When Be2AsN3 [Cmc2_1] is calculated with HSE06 hybrid DFT, the volume per atom is 8.5 A^3/atom.